First-principles data

Crystal & Space group & Case & Theory & Remark & Result \\
\hline
Zr$_4$BN$_2$ & Cmcm, #63 & (023)-oriented surface & r2SCAN meta-GGA & on (023), O nearest to Zr, H to B & energy barrier for H$_2$O dissociation from the molecularly adsorbed state (r²SCAN) 0.11 eV; r2SCAN saddle-point energy for H$_2$O dissociation -1.20 eV \\
TaNb2Au & Cmmm & (001) surface & r2SCAN meta-GGA & on (001), next to Nb & energy barrier for H$_2$O dissociation from the molecularly adsorbed state (r²SCAN) 0.71 eV; energy barrier for dissociating gaseous H$_2$O on the surface (r²SCAN) 0.34 eV; energy of dissociatively adsorbed H$_2$O with adjacent fragments, using the r²SCAN functional -1.86 eV; r2SCAN saddle-point energy for H$_2$O dissociation 0.341 eV \\
Ta$_3$Zn$_3$C & Fd-3m, #227 & (111)-oriented surface & r2SCAN meta-GGA & on the Zn side of (111), next to Ta & energy barrier for H$_2$O dissociation from the molecularly adsorbed state (r²SCAN) 0.40 eV; r2SCAN saddle-point energy for H$_2$O dissociation -0.59 eV \\
Pd12Au6Sn & R-3 & (0001) surface & r2SCAN meta-GGA & on (0001), next to Pd & energy barrier for H$_2$O dissociation from the molecularly adsorbed state (r²SCAN) 1.15 eV; energy barrier for dissociating gaseous H$_2$O on the surface (r²SCAN) 0.72 eV; energy of dissociatively adsorbed H$_2$O with adjacent fragments, using the r²SCAN functional 0.03 eV; r2SCAN saddle-point energy for H$_2$O dissociation 0.725 eV \\
La3Pt4In7 & C2/m & (001) surface & r2SCAN meta-GGA & on (001), O next to La, H to La and Pt & energy barrier for H$_2$O dissociation from the molecularly adsorbed state (r²SCAN) 0.12 eV; r2SCAN saddle-point energy for H$_2$O dissociation -0.837 eV \\
Pd$_6$S & P-31c, #163 & (0001)-oriented surface & r2SCAN meta-GGA & on (0001), next to Pd & energy barrier for H$_2$O dissociation from the molecularly adsorbed state (r²SCAN) 1.19 eV; energy barrier for dissociating gaseous H$_2$O on the surface (r²SCAN) 0.74 eV; energy of dissociatively adsorbed H$_2$O with adjacent fragments, using the r²SCAN functional -0.02 eV; r2SCAN saddle-point energy for H$_2$O dissociation 0.742 eV \\
Ti$_4$SnSb & P-6m2, #187 & (11-20)-oriented surface & r2SCAN meta-GGA & on (11−20), O next to Ti, H to Sn and Ti & energy barrier for H$_2$O dissociation from the molecularly adsorbed state (r²SCAN) 0.27 eV; r2SCAN saddle-point energy for H$_2$O dissociation -0.511 eV \\
TiMo2B2 & P4/mbm & (201) surface & r2SCAN meta-GGA & on (201), nearest to B and Ti & energy barrier for H$_2$O dissociation from the molecularly adsorbed state (r²SCAN) 0.41 eV; energy of dissociatively adsorbed H$_2$O with adjacent fragments, using the r²SCAN functional -2.18 eV; r2SCAN saddle-point energy for H$_2$O dissociation -0.552 eV \\
rock-salt ZrN & Fm-3m & (100) surface & r2SCAN meta-GGA & on (100), O next to Zr, H to N and Zr & energy barrier for H$_2$O dissociation from the molecularly adsorbed state (r²SCAN) 0.21 eV; r2SCAN saddle-point energy for H$_2$O dissociation -0.45 eV \\
Nb$_2$C & P-3m1, #164 & (0001)-oriented surface & r2SCAN meta-GGA & on (0001), nearest to Nb & energy barrier for H$_2$O dissociation from the molecularly adsorbed state (r²SCAN) 0.23 eV; r2SCAN saddle-point energy for H$_2$O dissociation -0.516 eV \\
Cu$_8$Ag & I4/mmm, #139 & (110)-oriented surface & r2SCAN meta-GGA & on the Cu side of (110), next to Cu & energy barrier for H$_2$O dissociation from the molecularly adsorbed state (r²SCAN) 0.85 eV; energy barrier for dissociating gaseous H$_2$O on the surface (r²SCAN) 0.48 eV; energy of dissociatively adsorbed H$_2$O with adjacent fragments, using the r²SCAN functional -0.48 eV; r2SCAN saddle-point energy for H$_2$O dissociation 0.485 eV \\
NbSn & Pnma & (101) surface & r2SCAN meta-GGA & on (101), next to Nb & energy barrier for H$_2$O dissociation from the molecularly adsorbed state (r²SCAN) 0.60 eV; r2SCAN saddle-point energy for H$_2$O dissociation -0.242 eV \\
TiTaOs2 & Fm-3m & (110) surface & r2SCAN meta-GGA & on (110), O next to Ta, H to Os and Ta & energy barrier for H$_2$O dissociation from the molecularly adsorbed state (r²SCAN) 0.29 eV; r2SCAN saddle-point energy for H$_2$O dissociation -0.744 eV \\
TiGeSb & P4/nmm, #129 & (001)-oriented surface & r2SCAN meta-GGA & on (001), next to Sb & energy barrier for H$_2$O dissociation from the molecularly adsorbed state (r²SCAN) 1.06 eV; energy barrier for dissociating gaseous H$_2$O on the surface (r²SCAN) 0.92 eV; energy of dissociatively adsorbed H$_2$O with adjacent fragments, using the r²SCAN functional 0.19 eV; r2SCAN saddle-point energy for H$_2$O dissociation 0.92 eV \\
ThRu$_2$B$_2$ & Fddd, #70 & (111)-oriented surface & r2SCAN meta-GGA & on (111), O next to Th, H to Ru and Th & energy barrier for H$_2$O dissociation from the molecularly adsorbed state (r²SCAN) 0.26 eV; r2SCAN saddle-point energy for H$_2$O dissociation -0.863 eV \\
FeB & Cmcm, #63 & (111)-oriented surface & r2SCAN meta-GGA & on (111), O next to Fe, H to B and Fe & energy barrier for H$_2$O dissociation from the molecularly adsorbed state (r²SCAN) 1.07 eV; energy barrier for dissociating gaseous H$_2$O on the surface (r²SCAN) 0.61 eV; r2SCAN saddle-point energy for H$_2$O dissociation 0.609 eV \\